With r2SCAN shifted to the HSE06 gap, we obtain for aluminium oxyfluoride (P4₁2₁2, no. 92) a RI at 589 nm (polarization ⊥ c) of 1.53 and a refractive index n in the crystallographic c direction at λ = 589 nm of 1.55.

With r2SCAN+rVV10 shifted to the HSE06 gap, we obtain for K₄RhSbCl₁₂ (P4/mmm, no. 123) a RI at 589 nm (polarization ⊥ c) of 1.88 and a refractive index n in the crystallographic c direction at λ = 589 nm of 1.59.

With r2SCAN shifted to the HSE06 gap, we obtain for Pb4TiO6 (Cc) a n_b(589 nm) of 2.29, a refractive index at 589 nm at 30° to the c axis of 2.38 and a n(589 nm) at 46° from the a axis of 2.42.

With r2SCAN+rVV10 shifted to the HSE06 gap, we obtain for C₁₉H₁₈O₃ (P-1, no. 2) a refractive index n for 589 nm light polarised nearly normal to the b–c plane of 1.66, a refractive index at 589 nm at 18° to the c axis of 1.81 and an index of refraction at 33° to the b-axis for a wavelength of 589 nm of 2.00.

Calculations on Tl₂CeSbS₄ (Imma, no. 74) with r2SCAN+rVV10 shifted to the HSE06 gap yield a RI at 589 nm (along a) of 3.83, a n_b(589 nm) of 3.84 and a refractive index n in the crystallographic c direction at λ = 589 nm of 3.82.

With r2SCAN+rVV10 shifted to the HSE06 gap, we obtain for C₄H₁₂Cl₃CuN₂ (C2/c, no. 15) a refractive index at 589 nm at 46° to the c axis of 1.67, a n(589 nm) at 40° from the a axis of 1.71 and a n_b(589 nm) of 1.73.

With r2SCAN+U shifted to the HSE06 gap, we obtain for CaLaFeTaO6 (Pc) a refractive index at 589 nm at 23° to the c axis of 2.15, a n(589 nm) at 12° from the a axis of 2.19 and a n_b(589 nm) of 2.19.

With r2SCAN shifted to the HSE06 gap, we obtain for InSnF₄ (P-1, no. 2) a n(589 nm) at 46° from the a axis of 1.87, a refractive index at 589 nm at 12° to the c axis of 1.93 and an index of refraction at 46° to the b-axis for a wavelength of 589 nm of 2.01.

With r2SCAN+rVV10 shifted to the HSE06 gap, we obtain for RbKUS₄ (Cmcm, no. 63) a RI at 589 nm (along a) of 1.60, a n_b(589 nm) of 3.06 and a refractive index n in the crystallographic c direction at λ = 589 nm of 1.60.

Calculations on plutonium tribromide (C2/m, no. 12) with r2SCAN+rVV10 shifted to the HSE06 gap yield a RI at 589 nm (along a) of 2.00, a refractive index n in the crystallographic c direction at λ = 589 nm of 2.08 and a n_b(589 nm) of 2.15.

Calculations on beta-hafnium oxide phosphate with r2SCAN shifted to the HSE06 gap yield a RI at 589 nm (along a) of 1.69, a n_b(589 nm) of 1.81 and a refractive index n in the crystallographic c direction at λ = 589 nm of 1.77.

With r2SCAN shifted to the HSE06 gap+SOC, we obtain for bismuth sulfide iodide (P2₁/m, no. 11) a refractive index at 589 nm at 35° to the c axis of 3.17, a n(589 nm) at 32° from the a axis of 3.63 and a n_b(589 nm) of 3.83.